- gas-phase dissociative ionization e⁻ + Ir(MeCp)(C2H4)2 → Ir(C2H4)2 + MeCp⁺ + 2 e⁻: PBE0-D3(BJ)//ωB97X-D3(BJ) (remark: not checked against measurements; a ground state's spin is unsure) thermochemical threshold energy at 0 K 11.63 eV
- the gas-phase dissociative electron attachment e⁻ + Sn(acac) → Sn + acac⁻, acac: acetylacetonato: CCSD(T)//ωB97X-D3(BJ) (remark: not checked against measurements; an atom's spin-orbit lowering may be too small) thermochemical threshold energy at 0 K 0.79 eV
- gas-phase dissociative electron attachment e⁻ + P(NMe2) → P + NMe2⁻: ωB97M-V//ωB97X-D3(BJ) (remark: not checked against measurements) thermochemical threshold energy at 0 K 2.53 eV
- dissociative ionization of gaseous CrOF4 into CrF4 + O⁺ + 2 e⁻ by electron impact: PBE0-D3(BJ)//ωB97X-D3(BJ) (remark: not checked against measurements) thermochemical threshold energy at 0 K 15.14 eV
- gas-phase dissociative ionization e⁻ + Cu(acac)(CO) → Cu(acac)⁺ + CO + 2 e⁻, acac: acetylacetonato: r2SCAN-D4//ωB97X-D3(BJ) (remark: not checked against measurements; the double hybrid and the other functionals disagree) thermochemical threshold energy at 0 K 9.33 eV
- O⁻ + Be channel in DEA to gaseous BeO: ωB97M-V//ωB97X-D3(BJ) (remark: not checked against measurements) thermochemical threshold energy at 0 K 3.01 eV
- Mo(CO)4(PF3)⁺ + CO + 2e⁻ channel in electron ionization of gas-phase Mo(CO)5(PF3): PBE0-D3(BJ)//ωB97X-D3(BJ) (remark: not checked against measurements) thermochemical threshold energy at 0 K 10.11 eV
- process e⁻ + CuF(NH2) → CuF + NH2⁻ (dissociative attachment, gas phase): B2GP-PLYP-D3(BJ)//ωB97X-D3(BJ) (remark: not checked against measurements; the double hybrid and the other functionals disagree) thermochemical threshold energy at 0 K 1.18 eV
- the gas-phase dissociative electron attachment e⁻ + InMe(SMe) → In(SMe)⁻ + CH3: CCSD(T)//ωB97X-D3(BJ) (remark: not checked against measurements) thermochemical threshold energy at 0 K 0.34 eV
- gas-phase dissociative ionization e⁻ + SiH2(OtBu) → SiH(OtBu) + H⁺ + 2 e⁻: r2SCAN-D4//ωB97X-D3(BJ) (remark: not checked against measurements) thermochemical threshold energy at 0 K 16.17 eV
- gas-phase dissociative electron attachment e⁻ + GeCl3(Me-amd) → GeCl3 + Me-amd⁻, Me-amd: N,N'-dimethylacetamidinato: ωB97M-V//ωB97X-D3(BJ) (remark: not checked against measurements) thermochemical threshold energy at 0 K 1.62 eV
- gas-phase ion-pair formation e⁻ + BMe2(OCH2CF3) → BMe(OCH2CF3)⁺ + CH3⁻ + e⁻: PBE0-D3(BJ)//ωB97X-D3(BJ) (remark: not checked against measurements) thermochemical threshold energy at 0 K 10.57 eV